Simulation summary

## RbLiH2I4 in I222
DFT (LDA) results
remark: doubtful
mean electron mass: 0.34 electron masses

## TiZn2Si in P4/mmm, +1% biaxial strain in the (001) plane
DFT-PBEsol results
volume: 14.0 Å³ per atom

## SrPbF6 in R-3m
DFT-r2SCAN results
mean electron mass: 0.65 electron masses

## B3As2Sb in No. 44, ε = +3% along [010], all other strain components zero
TM results
calculated smallest direct gap: 0.975 eV

## LiBiTi2O6 in No. 99
DFT-PBEsol results
remark: doubtful
mean electron mass: 0.94 electron masses

## ordered InP0.875As0.125 in No. 216
DFT-r2SCAN results
volume: 26.1 Å³ per atom

## KIrSe2 in P-3m1
RPA@r2SCAN results
energy of formation: -0.75 eV per atom

## MnCo2In in Fm-3m
DFT-HSE06 results
remark: doubtful
longitudinal speed of sound in a polycrystal: 4.560 km/s
transverse speed of sound in a polycrystal: 2.644 km/s
elastic Debye temperature: 350.6 K